Simulation summary

Nb<sub>2</sub>S<sub>5</sub> (space group P2/m) | PBE | smallest separation between any niobium atom and another atom 2.317 Å
niobium dioxide (space group C2/m) | r²SCAN | smallest separation between any niobium atom and another atom 1.778 Å